Computed values

polar orthorhombic (Pca21) ZrO2 with Ba on 3.12% of the cation sites and compensating vacancies on 1.56% of the O sites, (001) film at -3% biaxial strain, one quasi-random Zr31BaO63 cell, single domain, axis 1 the long one and 3 along the polarization as counted from fluorite
functional: r2SCAN+rVV10
remark: not checked against measurements
stiffness matrix element C11: 440 GPa
stiffness matrix element C22: 345 GPa
stiffness matrix element C33: 384 GPa
stiffness matrix element C23: 144 GPa
stiffness matrix element C13: 137 GPa
stiffness matrix element C12: 200 GPa

Ru(chd) adsorbed on Ru(0001) precovered with 1.9 C6H6 per nm², 1.59 nm² cell, chd: 1,3-cyclohexadiene
functional: rev-vdW-DF2
net Bader charge of the adsorbate: -0.04 e
change in work function due to adsorption: -0.10 eV
highest-frequency harmonic mode of the adsorbate: 3081 1/cm

dissociative electron attachment to gas-phase XeF3 yielding XeF2⁻ + F
functional: PBE0-D3(BJ)//ωB97X-D3(BJ)
remark: not checked against measurements
reaction threshold energy from thermochemistry at 0 K: -2.40 eV

dissociative electron attachment to gas-phase WF4Cl yielding WF4⁻ + Cl
functional: PBE0-D3(BJ)//ωB97X-D3(BJ)
remark: not checked against measurements
reaction threshold energy from thermochemistry at 0 K: 1.40 eV

the gas-phase ion-pair formation e⁻ + BF(OH)2 → B(OH)2⁺ + F⁻ + e⁻
functional: PBE0-D3(BJ)//ωB97X-D3(BJ)
remark: not checked against measurements
reaction threshold energy from thermochemistry at 0 K: 10.67 eV

Ta at the coincidence interface of Cu(111) with Ta-terminated WC-type TaN(0001), one solute atom per 0.66 nm², matched at 4:3 surface cells, rotated by 30°, TaN strained by -0.6% and -0.6%
functional: RPBE
remark: the same calculation in r2SCAN missed its lab check; an idealized interface, with no sites tried inside the TaN; the conductor would break within itself first
ΔW_sep per solute atom (Rice-Wang), solute on the TaN fracture surface, negative for embrittlement: 0.88 eV

amorphous multicomponent oxide with In, Ga and Zn cations in a mole ratio of 2:1:3, O atom (neighbours In at 2.00 Å (which has 6 O), In at 2.10 Å (6 O), In at 2.10 Å (5 O); 3.4 Å from the defect) at an O vacancy (charge 0; the missing O was bonded to 2 In and 2 Zn; nearest metals Zn at 1.6 Å, In at 1.7 Å, In at 2.4 Å, Zn at 2.4 Å and Zn at 3.7 Å)
functional: HSE06 on r2SCAN geometries
remark: such values missed their lab check; a learned potential made the glass
¹⁷O quadrupolar coupling constant C_Q: 5.37 MHz
EFG tensor asymmetry: 0.34

bare Mo(110) surface, N atom (bonded to 4 Mo of the surface) of reacted NF3 (split into N (on Mo) and 3 × F (on Mo)), surface concentration Γ = 0.89 nm⁻²
functional: RPBE ΔSCF on r2SCAN+rVV10 geometries
remark: its lab check passed, but had no case like this; other products may be lower
N 1s BE (vs. E_F, one-point calibration to experiment): 396.69 eV

α-PdBi2 (space group C2/m), r²SCAN geometry, b < c < a setting
functional: HSE06 + Boltzmann transport with a constant mean free path
remark: not checked against measurements
relative resistivity change in a transverse magnetic field (orbital effect, averaged over three axes, B times mean free path of 100 T nm): 3.5 %
relative resistivity change in a transverse magnetic field (orbital effect, averaged over three axes, B times mean free path of 1000 T nm): 70 %
ordinary (orbital) longitudinal magnetoresistance averaged over three axes at a field–mean-free-path product of 100 T nm: 1.8 %
ordinary (orbital) longitudinal magnetoresistance averaged over three axes at a field–mean-free-path product of 1000 T nm: 33 %

clean RuAl(110) slab, O atom (in C6H15O3Si; bonded to C and Si, and to Al of the surface) of reacted Si(OEt)4 (split into C6H15O3Si (on Al and Ru) and C2H5O (on Al and Ru)), surface concentration Γ = 1.00 nm⁻²
functional: PBEsol ΔSCF on r2SCAN+rVV10 geometries
remark: its lab check passed, but had no case like this; other products may be lower
O 1s BE (vs. E_F, one-point calibration to experiment): 532.43 eV

ReBr2⁺ + Br + 2e⁻ channel in electron ionization of gaseous ReBr3
functional: PBE0-D3(BJ)//ωB97X-D3(BJ)
remark: not checked against measurements
reaction threshold energy from thermochemistry at 0 K: 11.41 eV

a-InGaZnO4 cooled at a rate of 3 × 10¹² K/s, O atom (bonded to 3 In and 1 Zn; 3.70 Å from the defect) at an O vacancy holding one H (charge -1; as H on metal; the missing O was bonded to 2 Ga and 1 Zn; nearest metals Ga at 1.6 Å, Zn at 1.7 Å, Ga at 2.1 Å, Ga at 3.1 Å and Zn at 3.5 Å)
functional: HSE06 on r2SCAN geometries
remark: such values missed their lab check; a learned potential made the glass; it may ionize in a larger cell; metals trap two of the electrons, and in HSE06 such forms are almost never as stable as charge +1
¹⁷O quadrupolar coupling constant C_Q: -2.71 MHz

4H-SiC (space group P63mc), Ti on Si's site next to a vacancy of Si, 4H polytype, charge -2, spin 1, on the hexagonal site of Si and the quasi-cubic site of Si, about Cs symmetry, nucleus: Si with 4 C at 1.84 to 1.90 Å, 3.7 Å from the atom with the most spin, mean of 2 alike
functional: r2SCAN on HSE06 geometries
N↑ − N↓ in the atom's Voronoi cell: 0.006 electrons

gaseous Rh(CH3)(CO)4
functional: ωB97X-D3(BJ)
dipole moment: 0.46 D

reaction Ni(CH3N(CH3)CHCH(CH3)O)(dmap)* → Ni(dmap)* + CH3N(CH3)CHCH(CH3)O* on Ni/Si-terminated NiSi(111), dmap: 1-dimethylamino-2-propoxide
functional: rev-vdW-DF2
remark: this method puts whole depositions too far uphill
ΔE of reaction with adsorbates at infinite separation: -1.82 eV

gaseous RhMeCl2, name: dichloro(methyl)rhodium
functional: ωB97M-V//ωB97X-D3(BJ)
remark: not checked against measurements
first VDE of the corresponding monoanion: 3.54 eV

N_O in amorphous In-Ga oxide (In:Ga = 1:1), O site originally coordinated by Ga (1.81 Å) and two In (2.05 and 2.21 Å)
functional: DD-PBE0
remark: a learned potential made the glass; not checked against measurements, and a related check on crystals missed; one site in one model
(+/−) level's depth below the conduction band minimum: 1.18 eV
(+/−) level relative to the valence band maximum: 2.35 eV

elementary step CH3I* → CH3* + I* on Si-terminated MoSi2(10-11) (hexagonal phase)
functional: harmonic transition-state theory on r2SCAN+rVV10//rev-vdW-DF2
remark: the same calculation in rev-vdW-DF2 missed its lab check on barriers; the surface itself rearranges
log10 of the reverse rate coefficient in s⁻¹ per surface site at 300 °C, for unit coverages of the reacting species: -10.5

threefold-coordinated Si atom bonded to two Si and one O, close to the interface of HfO2/SiO2 on Si(001), 0.5 Å into the Si from interface 4, the lower (001) face of Si against SiO2, total charge +1, reaction: Si-H + H in a bond of the channel → bare Si + H2
functional: r2SCAN + transition-state theory with a kT/h prefactor
remark: one path at one site in one model; the same calculation in HSE06 missed its lab check
base-10 logarithm of the zero-point-corrected forward rate in s⁻¹ at 125 °C: -1.1
base-10 logarithm of the zero-point-corrected forward rate in s⁻¹ at 400 °C: 4.8
log10 k_−1 (k_−1 in s⁻¹, reverse step, ZPE-corrected) at 125 °C: 2.4
log10 k_−1 (k_−1 in s⁻¹, reverse step, ZPE-corrected) at 400 °C: 6.9

HfO2 (space group Pca21), V_O-C_O pair, charge -1, spin 1/2, on the O site with 3 Hf at a mean 2.10 Å and the O site with 4 Hf at a mean 2.18 Å, about C1 symmetry, nucleus: O with 4 Hf at 2.13 to 2.27 Å, 2.15 Å from the atom with the most spin
functional: DD-PBE0 on HSE06 geometries
remark: this charge is never the stable one; the electron may be partly the host's own
¹⁷O Fermi contact term: -16.8 MHz
¹⁷O anisotropic hfi parameter (A∥ − a)/2: -2.21 MHz
C_Q(¹⁷O): -1.19 MHz
N↑ − N↓ in the atom's Voronoi cell: 0.016 electrons

a-SiO2 (4.1 OH/nm²), reaction O-H* + Ru(dmpd)2 → O-Ru(dmpd)* + Hdmpd (Ru(dmpd)2 = bis(2,4-dimethylpentadienyl)ruthenium), cell footprint 1.45 nm², gas pressure set to 10 Pa
functional: transition-state theory on optB88-vdW//r2SCAN+rVV10
remark: r2SCAN+rVV10 missed its lab check on sticking probabilities; a higher saddle may lie on the way; a lower path may exist; one patch of a glass that a learned potential made; the saddle may be that of another motion; the slab has a lower form
log10(net TOF / s⁻¹) at 150 °C, without competing reactions: -4.4
log10(net TOF / s⁻¹) at 250 °C, without competing reactions: -0.6
log10(net TOF / s⁻¹) at 350 °C, without competing reactions: -0.2
log10(net TOF / s⁻¹) at 450 °C, without competing reactions: -0.3

the gas-phase reaction Ti(OMe)4(NHMe2) → Ti(OMe)4 + HNMe2
functional: a collision-limit estimate on CCSD(T)//PBE0-D3(BJ)
remark: not checked against measurements
log10 of an upper bound on the high-pressure rate constant in s⁻¹ at 200 °C: 11.2
log10 of an upper bound on the high-pressure rate constant in s⁻¹ at 300 °C: 12.5

reaction BC* → B* + C* on Al/Ir-terminated IrAl(110)
functional: RPBE//rev-vdW-DF2
E_a from the adsorbed reactant: 1.42 eV

WO3 (space group P21/c), Ga on W's site
functional: DD-RSH-CAM
(2+/+) level relative to the valence band maximum: 1.97 eV
(2+/+) level's depth below the conduction band minimum: 1.90 eV
(+/0) level relative to the valence band maximum: 2.23 eV
(+/0) level's depth below the conduction band minimum: 1.64 eV

RuSi (space group Pm-3m), B_i, B2H6/H2 atmosphere at 1 bar per gas, in the absence of compound formation
functional: r2SCAN
remark: not checked against measurements
base-10 logarithm of the solid solubility of boron at 100 °C in atoms per matrix atom: -31.6
base-10 logarithm of the solid solubility of boron at 400 °C in atoms per matrix atom: -15.3
base-10 logarithm of the solid solubility of boron at 800 °C in atoms per matrix atom: -7.5

dissociation of adsorbed SiH3CH3 into SiH2CH3* and H* on Si-terminated Mo3Si(110)
functional: RPBE//rev-vdW-DF2
E_a from the adsorbed reactant: 0.31 eV
E_TS relative to the gas-phase reactant: -0.44 eV

second transition state in the aqueous cleavage of the Si-O bond of Si(OH)-O at a corner of the prism Si6O9, on the edge between its two triangles, whose other corners bear H (a cluster model of SiO2) by acid hydrolysis with H3O⁺, 3 further explicit waters, etchant at 1 mol/L, associative path; at this point: H transfer
functional: ωB97M-V/SMD//B3LYP-D4
Wiberg bond index (WBI) for the Si-O bond to the departing group: 0.45
IAO charge on the central Si atom: 1.89 e
charge of the departing O atom in the intrinsic atomic orbital basis: -0.89 e

reaction Ir(CH3C(O)CHC(CH2)O)* → Ir* + CH3C(O)CHC(CH2)O* on Si-terminated IrSi(011) (axes b < a < c)
functional: harmonic transition-state theory on r2SCAN+rVV10//rev-vdW-DF2
remark: the same calculation in rev-vdW-DF2 missed its lab check on barriers; the surface itself rearranges; the barrier may be too low, as DFT didn't follow the whole path; DFT didn't follow the whole path
decadic logarithm of the forward rate coefficient in s⁻¹ at 200 °C: -1.4
decadic logarithm of the forward rate coefficient in s⁻¹ at 300 °C: 1.1
decadic logarithm of the forward rate coefficient in s⁻¹ at 400 °C: 2.9
log10 of the reverse rate coefficient in s⁻¹ per surface site at 300 °C, for unit coverages of the reacting species: 0.4

monoclinic ZrO2 (space group P21/c), Te_O, O site type: 4 × Zr at mean 2.21 Å, spin polarization 1 μB at q = +5 and 0 μB at q = +4, metastable minimum used for q = +5
functional: DD-r2SCAN
remark: it has rearranged away from the named sites; one charge is never the lowest (negative U); an unsure charge correction; such values missed their lab check
luminescence band width at 0 K for capture of an electron by the defect with charge +5: 0.52 eV

polar orthorhombic (Pca21) ZrO2 with Lu on 3.12% of the cation sites and Nb on 3.12% of the cation sites, at zero stress, single quasirandom Zr30LuNbO64 supercell without domain walls, tensor axes: 1 long axis, 3 along P (P = 0 in fluorite)
functional: LDA
remark: not checked against measurements
e33: -1.76 C/m2
e31: -1.29 C/m2
e32: -1.71 C/m2
e15: -0.19 C/m2
e24: 0.79 C/m2

decomposition of adsorbed Al(CH3CH(CH2)CH3)Cl to adsorbed AlCl and CH3CH(CH2)CH3 on the Al/Ni termination of NiAl(110)
functional: r2SCAN+rVV10//rev-vdW-DF2
remark: this method puts whole depositions too far uphill
ΔE of reaction with adsorbates at infinite separation: 0.51 eV

wurtzite BeO with 41.7% Zn on the cation sublattice, σ = 0, single SQS configuration, Be28Zn20O48
functional: HSE06
remark: not checked against measurements
static dielectric tensor component ε_11 = ε_22 at constant strain (3 ∥ c): 11.58
clamped static relative permittivity along the c axis: 9.77
ε_xx^∞ (x ⊥ c): 3.29
ε_∞ parallel to c: 3.36